Computed values

DFT-r2SCAN gives Co5NbTi4 (space group P4/mmm) (at 16 GPa) (remark: doubtful) a net magnetization of 0.4 μB per atom.
LAK predicts that NNi8 (space group Fm-3m) (+0.5% uniaxial strain along [001]) has a net magnetization of 0.6 μB per atom.
DFT-r2SCAN predicts that CoMn (space group Pm-3m) has a net magnetization of 2.0 μB per atom.
DFT-r2SCAN gives GdNbSe4 (space group C2/c) a net magnetization of 1.2 μB per atom.
DFT-r2SCAN predicts that Cu2O4Sn (space group C2/m) has a net magnetization of 0.3 μB per atom.
SOGGA11 gives MnPt2Zn (space group R-3m) a net magnetization of 0.0 μB per atom.
DD-r2SCANH gives F6Mn2Pb (space group P-31m) a net magnetization of 1.1 μB per atom.
DFT-PBEsol gives CdTiVO4 (space group Cm) a net magnetization of 0.3 μB per atom.